r²SCAN+rVV10 run on SrBaRu2O6 [I-42m, tetragonal] finished: electronic density of states near the Fermi level (within about 0.2 eV) = 0.263 states/eV per atom, spin polarisation in the vicinity of the Fermi level = -76.17 %, highest spin magnetic moment among all atomic sites = 1.151 Bohr magnetons